Relaxed structures from a DFT study of the gas-phase oxidative addition Ru(cod)(CO)2 + Si2H6 → Ru(SiH3)2(cod)(CO)2; cod: 1,5-cyclooctadiene

They can include metastable forms and fragments. Learned potentials proposed many of the starting structures.

A free molecule (10 C, 18 H, 2 O, 1 Ru and 2 Si atoms, singlet), relaxed in ωB97X-D3(BJ):
33
pbc="F F F"
Ru 0.234 0.119 -0.991
C -1.122 -0.789 0.606
H -1.72 -1.559 0.114
C -1.516 0.533 0.41
H -2.385 0.683 -0.236
C -1.211 1.646 1.407
H -2.04 2.369 1.387
H -1.218 1.214 2.42
C 0.11 2.393 1.153
H -0.085 3.264 0.509
H 0.504 2.803 2.102
C 1.182 1.552 0.486
H 1.928 2.123 -0.076
C 1.529 0.258 0.876
H 2.523 -0.091 0.585
C 0.926 -0.426 2.099
H 0.722 0.343 2.86
H 1.691 -1.083 2.538
C -0.337 -1.254 1.815
H -1.012 -1.25 2.692
H -0.061 -2.306 1.66
C -0.495 1.718 -1.788
O -0.919 2.648 -2.295
C 1.708 0.081 -2.155
O 2.615 0.09 -2.852
Si 0.906 -2.229 -0.9
H -0.233 -3.187 -0.778
H 1.673 -2.672 -2.098
H 1.811 -2.545 0.248
Si -1.149 -0.931 -2.653
H -2.484 -1.264 -2.066
H -1.443 -0.055 -3.828
H -0.631 -2.195 -3.25
